According to r2SCAN+SOC, Cu2InGa [P4/mmm] has a volume per atom of 15.3 A^3/atom.